With r2SCAN, we obtain for skutterudite CeFe₄As₁₂ a shear modulus of 103 GPa, a Young's modulus of 244 GPa, a Poisson ratio of 0.18, a density of 7.42 g/cm³, a hydrostatic bulk modulus of 126 GPa and a universal anisotropy index of 0.08.
With r2SCAN+rVV10, we obtain for C₁₇H₆F₄I₂N₂O [#2] a field gradient Vzz (O) of -17.0 ×10²¹ V/m², a field gradient's asymmetry (O) of 0.28, a quadrupole coupling size (O) of 10.5 MHz and a highest NQR line (O) of 3.11 MHz.
Calculations on Y2Ir3CuSi4 [P-4m2] with r2SCAN yield a unscreened plasma energy of free electrons of 4.37 eV, a least unscreened plasma energy over polarisations of 2.63 eV, a lowest plasmon of 18.92 eV, a plasmonic quality −ε1/ε2 at 633 nm of 0.74, a sunlight absorbed by an opaque piece of 38 % and a daylight through a 10 nm film of 38 %.
Calculations on PdAu₂ [#166] with r2SCAN yield a plasma frequency of 6.47 eV, a rms Fermi velocity of 7.99 ×10⁵ m/s, a resistivity times mean free path of 10.2 ×10⁻¹⁶ Ω m², a lowest plasma frequency of 6.27 eV, a highest plasma frequency of 6.57 eV and a resistivity times mean free path along best axis of 9.36 ×10⁻¹⁶ Ω m².
With r2SCAN, we obtain for AlB2-type uranium diboride a states at the Fermi level per eV per atom of its element (U 6d) of 0.25, a states at the Fermi level per eV per atom of its element (U 5f) of 1.52 and a states at the Fermi level per eV per atom of its element (B 2p) of 0.067.
With r2SCAN+rVV10, we obtain for CdSnAsP [#160] a reflectance (450 nm) of 35 %, a reflectance (550 nm) of 33 %, a reflectance (633 nm) of 35 % and a reflectance (650 nm) of 35 %.
With r2SCAN, we obtain for AgZn₇ [#225] a nearest neighbours (Ag–Zn) of 2.74 Å and a nearest neighbours (Zn–Zn) of 2.74 Å.
With r2SCAN, we obtain for Ba2LuOsO6 [Fm-3m] an energy of formation of -2.78 eV/atom.
With r2SCAN, we obtain for Y₃Ag₂Ga₃ [#63] an electrons per atom (filled shells, Y 4d) of 2.0, a band centre from the Fermi level (filled shells, Y 4d) of -1.98 eV, an electrons per atom (filled shells, Ag 4d) of 9.7, a band centre from the Fermi level (filled shells, Ag 4d) of -5.30 eV, an electrons per atom (filled shells, Ga 4s) of 1.2 and a band centre from the Fermi level (filled shells, Ga 4s) of -6.40 eV.
With r2SCAN, we obtain for Y2NiGa10 [I4/mmm] a volume of 18.1 Å³/atom.
Calculations on KCdMnCl5 [C2/c] with r2SCAN+U+rVV10 yield an electron mass (at 16° from c) of 0.48 m_e, an electron mass (along b) of 0.65 m_e and an electron mass (at 16° from the normal to the bc plane) of 0.68 m_e.
Calculations on K3AcSc2Te6 [C2/m] with r2SCAN+rVV10 yield a field gradient Vzz (Sc) of -0.091 ×10²¹ V/m², a field gradient's asymmetry (Sc) of 0.99, a quadrupole coupling size (Sc) of 0.484 MHz, a highest NQR line (Sc) of 0.093 MHz, a field gradient Vzz (Ac) of 7.70 ×10²¹ V/m² and a field gradient's asymmetry (Ac) of 0.08.
Calculations on RbGdP2Se6 [P21] with r2SCAN+rVV10 yield a theoretical band gap of 2.13 eV.
With HSE06, we obtain for CaNiO(AsO4) [P212121] a theoretical least direct gap of 2.20 eV.
Calculations on β-silver gallium oxide with r2SCAN with spin–orbit coupling yield a valence spin splitting of 110 meV, a conduction spin splitting of 0.00 meV and a conduction spin splitting coefficient α of 0.07 eV Å.
Calculations on Pd₂PtCu₄ [#71] with r2SCAN yield a theoretical band gap with spin-orbit coupling of 0.00 eV.
With r2SCAN, we obtain for Sc₂Ru₆BC [#225] a field gradient Vzz (C) of 0.00 ×10²¹ V/m².
Calculations on HfHSeBr [#160] with r2SCAN+rVV10 yield an electron mass (in the ab plane) of 1.2 m_e and an electron mass (along c) of 0.47 m_e.
Calculations on Cu₅ZnAl₄ [#123] with r2SCAN yield a states at the Fermi level per eV per atom of its element (Cu 3d) of 0.057, a states at the Fermi level per eV per atom of its element (Zn 3d) of 0.006 and a states at the Fermi level per eV per atom of its element (Al 3p) of 0.17.
With r2SCAN+rVV10, we obtain for Pb2In3SbS8 [R3m] an energy of formation of -0.60 eV/atom.
With r2SCAN, we obtain for Y10In3Sn3 [P-62m] a volume of 29.1 Å³/atom.
Calculations on SrMnCr₂O₈ [#164] with r2SCAN+U yield an elastic constant (C11) of 115 GPa, an elastic constant (C12) of 59.1 GPa, an elastic constant (C13) of 43.6 GPa, an elastic constant (C33) of 88.0 GPa, an elastic constant (C44) of 21.3 GPa and an elastic constant (C14) of 13.3 GPa.
With r2SCAN+rVV10, we obtain for BeSiSb₂ [#122] a bulk over shear modulus of 1.43, a longitudinal sound speed of 5.09 km/s, a transverse sound speed of 3.06 km/s, a mean sound speed of 3.39 km/s, a Debye temperature of 348 K and a minimum lattice thermal conductivity of 0.74 W/(m K).
With r2SCAN, we obtain for MgZr2Pt2 [P4/mbm] an absorption of a small sphere in water (400 to 700 nm) of 15 μm²/μm³ and an absorption of a small sphere in water (700 to 1350 nm) of 5.7 μm²/μm³.
With r2SCAN, we obtain for FeCo2Ni3 [P21/m] a states at the Fermi level per eV per atom of its element (Fe 3d) of 0.55, a states at the Fermi level per eV per atom of its element (Co 3d) of 0.91 and a states at the Fermi level per eV per atom of its element (Ni 3d) of 0.77.
With r2SCAN+U, we obtain for CsNiGaF₆ [#149] a volume of 17.3 Å³/atom.
Calculations on CoHf₄S₈ [#12] with r2SCAN yield a magnetisation of 0.081 T and a spin polarisation at Fermi level of -3 %.
With r2SCAN+rVV10, we obtain for NiCo₃Se₈ [#12] (remark: metallic, and in good metals electrons carry most of the heat) a bulk over shear modulus of 3.00, a longitudinal sound speed of 3.67 km/s, a transverse sound speed of 1.76 km/s, a mean sound speed of 1.98 km/s, a Debye temperature of 226 K and a minimum lattice thermal conductivity of 0.59 W/(m K).
With r2SCAN, we obtain for TiV₄Al [#65] a resistivity times mean free path along worst axis of 37.3 ×10⁻¹⁶ Ω m².
With r2SCAN, we obtain for MgCd2O3 [P-3m1] a bulk modulus of 152 GPa.
With r2SCAN+rVV10, we obtain for Pb4O2SBr2 [C2/m] a hole mass (along b) of 0.69 m_e, a hole mass (at 3° from c) of 1.3 m_e and a hole mass (at 3° from the normal to the bc plane) of 5.1 m_e.
Calculations on PtZnAl₄ [#141] with r2SCAN yield a states at Fermi level with spin-orbit coupling of 0.29 per eV per atom and a cohesive energy with spin-orbit coupling of 4.02 eV/atom.